Computed values

HSE gives monoclinic Si (010) [P2₁/m, monoclinic] (5.8 Å film, hydrogen-capped) a slab thickness between the outermost non-H nuclei of 3.953 angstrom and a d_min (non-H atoms only) of 2.308 angstrom.

r²SCAN predicts that tetragonal SnGe₂ (100) [I4̄m2, tetragonal] (6.3 Å film, hydrogen-capped) has a slab thickness between the outermost non-H nuclei of 4.243 angstrom and a d_min (non-H atoms only) of 2.438 angstrom.

HSE gives tetragonal Ge (110) [P4₂/mnm, tetragonal] (9.2 Å film, hydrogen-capped) a slab thickness between the outermost non-H nuclei of 7.803 angstrom and a d_min (non-H atoms only) of 2.443 angstrom.

HSE gives tetragonal GeSi₂ (100) [I4₁/amd, tetragonal] (7.8 Å film, hydrogen-capped) a slab thickness between the outermost non-H nuclei of 5.834 angstrom and a d_min (non-H atoms only) of 2.344 angstrom.

HSE predicts that monoclinic Ge₅Si (110) [C2/m, monoclinic] (7.6 Å film, hydrogen-capped) has a slab thickness between the outermost non-H nuclei of 7.067 angstrom and a d_min (non-H atoms only) of 2.386 angstrom.

r²SCAN predicts that the (100) surface of SnGe3 [P2/m] (6.8 Å film, hydrogen-capped) has a slab thickness between the outermost non-H nuclei of 4.255 angstrom and a d_min (non-H atoms only) of 2.440 angstrom.

r²SCAN predicts that hexagonal ordered Sn₀.₅Ge₀.₅ (101̄0) [P6₃mc, hexagonal] (3.7 Å film, hydrogen-capped) has a slab thickness between the outermost non-H nuclei of 1.192 angstrom and a d_min (non-H atoms only) of 2.618 angstrom.

r²SCAN gives hexagonal ordered Si₀.₅Ge₀.₅ (0001) [P6̄m2, hexagonal] (19.3 Å film, hydrogen-capped) a slab thickness between the outermost non-H nuclei of 16.83 angstrom and a d_min (non-H atoms only) of 2.364 angstrom.

HSE predicts that orthorhombic ordered Ge₀.₂₅Si₀.₇₅ (100) [Pmmn, orthorhombic] (9.7 Å film, hydrogen-capped) has a slab thickness between the outermost non-H nuclei of 7.771 angstrom and a d_min (non-H atoms only) of 2.341 angstrom.

HSE predicts that monoclinic Ge₂Si (100) [C2, monoclinic] (8.3 Å film, hydrogen-capped) has a slab thickness between the outermost non-H nuclei of 7.720 angstrom and a d_min (non-H atoms only) of 2.342 angstrom.